Simulation summary

Cu₂GaInS₄ (1 1 2) in #82
functional: r2SCAN+rVV10
remark: may be polar
surface energy: 0.83 J/m2

GaITe (0001) in #156
functional: r2SCAN+D4
surface energy: 0.12 J/m2

orthorhombic antiperovskite Ca₃OSi (1 0 0) in #62
functional: r2SCAN+rVV10
surface energy: 0.97 J/m2

Cu₂RbS₄Ta (1 1 0) in #12
functional: r²SCAN
surface energy: 0.27 J/m2